DFT results

Within r²SCAN molecular dynamics, one impact of a neutral 25 eV Ar atom on clean Mo(110) surface (incident along the normal, aimed at a point 0.1 Å from the highest Mo atom, on a line that passes 0.10 Å from Mo at the top and 1.47 Å from Mo 2.1 Å below the top, slab at 0 K) (remark: one trajectory, not a mean) is found to have a maximum depth d_max of Ar below the topmost host atom (negative above it) of -1.40 Å, a distance of closest approach between the projectile and any Mo atom of 1.52 Å and a largest kinetic energy acquired by a recoiling Mo atom of the target of 15.97 eV.

One impact of a neutral 25 eV Ar atom on initially bare TiN(100), after adding 8.4 O per nm² (incident along the normal, on a line that passes 1.91 Å from O 0.2 Å above the top and 0.89 Å from N 2.0 Å below the top, slab at 0 K) was studied in r²SCAN molecular dynamics (remark: one trajectory, not a mean), where its maximum depth d_max of Ar below the topmost host atom (negative above it) equals 1.09 Å, its distance of closest approach between the projectile and any N atom equals 1.77 Å, its distance of closest approach between the projectile and any O atom equals 2.10 Å, its distance of closest approach between the projectile and any Ti atom equals 1.65 Å, its largest kinetic energy acquired by a recoiling Ti atom of the target equals 7.85 eV and its largest kinetic energy acquired by a recoiling N atom of the target equals 3.10 eV.

Within r²SCAN molecular dynamics, one impact of a neutral 50 eV Ar atom on (100)-oriented Si0.5Ge0.5 (2×1 surface reconstruction, termination of 1 Cl/dimer atom) (incident at 55° from the normal, on a line that passes 1.64 Å from Cl 2.0 Å above the top and 1.44 Å from Cl 1.9 Å above the top, slab at 0 K) (remark: one trajectory, not a mean) is found to have a maximum depth d_max of Ar below the topmost host atom (negative above it) of -2.70 Å, a distance of closest approach between the projectile and any Cl atom of 1.70 Å, a distance of closest approach between the projectile and any Ge atom of 2.99 Å, a distance of closest approach between the projectile and any Si atom of 2.85 Å, a largest kinetic energy acquired by a recoiling Si atom of the target of 0.81 eV and a largest kinetic energy acquired by a recoiling Ge atom of the target of 2.23 eV.

One impact of a neutral 25 eV Ar atom on β-phase Si3N4(0001) functionalized with 6.0 OH nm⁻² and 6.0 NH nm⁻² (incident along the normal, on a line that passes 1.51 Å from H 1.1 Å above the top and 0.44 Å from H 0.5 Å above the top, slab at 0 K) was studied in r²SCAN molecular dynamics (remark: one trajectory, not a mean), where its maximum depth d_max of Ar below the topmost host atom (negative above it) equals -0.06 Å, its distance of closest approach between the projectile and any H atom equals 1.60 Å, its distance of closest approach between the projectile and any N atom equals 1.77 Å, its distance of closest approach between the projectile and any O atom equals 2.42 Å, its distance of closest approach between the projectile and any Si atom equals 2.43 Å and its largest kinetic energy acquired by a recoiling Si atom of the target equals 1.33 eV.